Computed values

r²SCAN run on monoclinic ScZr₃Cr₈Al₆C₆ (space group Cm) finished: B_0 = 147 GPa
r²SCAN run on cubic ZrTaOs₂ (space group Pm-3m) finished: B_0 = 252 GPa
r²SCAN run on tetragonal YMn₄C₄ (space group I4/m) finished: B_0 = 162 GPa
r²SCAN run on orthorhombic Cu₃CrTe₂S₂ (space group Cmm2) finished: B_0 = 38 GPa
r2SCAN+U run on rhombohedral Fe₈V₇O₂₄ (space group R3) finished: B_0 = 196 GPa
r²SCAN run on HfMn6Ge6 (space group P6/mmm) finished: B_0 = 147 GPa
r2SCAN+U run on triclinic CuMnBO₃ (space group P1) finished: B_0 = 39 GPa
r2SCAN+rVV10 run on trigonal Sr₂PtI₂ (space group P-3m1) finished: B_0 = 19 GPa
r2SCAN+rVV10 run on Nb3Mn2FeSi3 (space group Amm2) finished: B_0 = 170 GPa
r²SCAN run on orthorhombic Sc₂BiTe (space group Pbcm) finished: B_0 = 64 GPa
r2SCAN+rVV10 run on monoclinic Rb₂PbSn (space group C2/c) finished: B_0 = 11 GPa
r²SCAN run on cubic ZrNF (space group F-43m) finished: B_0 = 216 GPa
r2SCAN+U run on Ba2NiTe3O12 (space group R-3m) finished: B_0 = 92 GPa
r²SCAN run on monoclinic Hf₃Ti₂N₆ (space group C2/m) finished: B_0 = 229 GPa
r²SCAN run on hexagonal La₂BeAlGeSi (space group P6₃mc) finished: B_0 = 81 GPa
r2SCAN+rVV10 run on tetragonal ZnFe₂Te₄ (space group I-4) finished: B_0 = 32 GPa
r²SCAN run on orthorhombic CaCo₂AlSi₂ (space group Pmm2) finished: B_0 = 119 GPa
r²SCAN run on hexagonal ReBe₂ (space group P6/mmm) finished: B_0 = 230 GPa
r²SCAN run on tetragonal Sr₄MgPdSi₂ (space group I4/mcm) finished: B_0 = 42 GPa
r²SCAN run on orthorhombic CrRu (space group Pmma) finished: B_0 = 206 GPa
r2SCAN+U run on trigonal Ba₃Ni₂SeO₉ (space group P3m1) finished: B_0 = 104 GPa
r²SCAN run on triclinic Rb₄NaGeO₃(NH)(NH₂) (space group P-1) finished: B_0 = 26 GPa
PBEsol run on tetragonal Ca₂Fe₃RhAs₄ (space group P4₂/mcm) finished: B_0 = 104 GPa
r2SCAN+U run on monoclinic Co₂Fe₆VO₈(PO₄)₃ (space group C2) finished: B_0 = 144 GPa